Computed values

At the DFT (r2SCAN) level, EuBe3O4 in P-62c, No. 190 shows a formation enthalpy of -2.97 eV per atom.

According to r2SCAN+rVV10, K2FeCl5 in C2/c, No. 15 has a calculated density of 2.42 g cm⁻³, an energy relative to the most stable decomposition products of 78 meV atom⁻¹ and a cohesive energy Ec of 3.35 eV per atom.

At the DFT (r2SCAN) level, RaMnBiSb in I4/mmm, No. 139 shows a calculated density of 7.50 g cm⁻³, a cohesive energy Ec of 3.09 eV per atom and a N(EF) of 0.148 per eV per atom.

According to DFT (PBE), V5Re2B8 in Immm, No. 71 has an atomic volume of 9.1 A^3/atom.

According to r2SCAN+U, LiMnPd2O4 in Cccm, No. 66 has an atomic volume of 11.5 A^3/atom.

At the r2SCAN+U level, Y2Mn6O9 in P-31m, No. 162 shows an atomic volume of 12.4 A^3/atom.

According to DFT (r2SCAN), LaRhSn2 in Cmcm has a modulus of rigidity (G) of 34 GPa and an elastic modulus of 90 GPa.

According to r2SCAN+U, CdI2-type MnO2 has a magnetic moment per atom of 1.00 μB/atom.